Calculated properties

We ran r2SCAN on r2SCAN+rVV10 geometries on a surface Rh atom (bonded to 9 Rh, and to Cl of the adsorbate; 0.1 Å above the adsorbate-free surface's top heavy atom; one of 3 alike) beside intact adsorbed BCl3 on clean Rh(111) (adsorbed at an areal density of 1.01/nm²) (remark: at best metastable, as a reacted form is lower) and found that its initial-state Bader charge of Rh (no core hole) is 0.06 e and its net Bader charge of the core-ionized rhodium atom, core-hole charge included is -0.06 e.